* C* on Ru(10-11), carbon coverage of 1.5 nm⁻², most stable position: rev-vdW-DF2 maximum relaxation distance of any host atom 0.09 Å, lattice distortion energy of the host 0.17 eV
* the reaction N2H4* → 2 NH2* on Mo(321) precovered with 2.7 CH2CHCH2 per nm², 1.11 nm² cell: harmonic transition-state theory on optB88-vdW//rev-vdW-DF2 (remark: the same calculation in rev-vdW-DF2 missed its lab check on clean surfaces' barriers) log10 of the reverse rate constant in s⁻¹ at 300 °C, per site at unit coverages -16.6
* A-type La2O3, Al_La-N_O associate, charge -1, at a 4-fold site of O, C1 but nearly Cs symmetry, local vibrational mode: the highest of 4, shared by the defect's Al and N: RPBE at r2SCAN's lattice (remark: its lab check passed, but had no case like this) harmonic frequency ω 688 cm-1
* monoclinic HfO2, Lu_Hf-W_Hf associate, charge -1, spin 1, about C1 symmetry, nucleus: Hf with 7 O at 2.04 to 2.24 Å, 3.4 Å from the atom with the most spin: r2SCAN on HSE06 geometries Voronoi atomic spin population ρ 0.005 electrons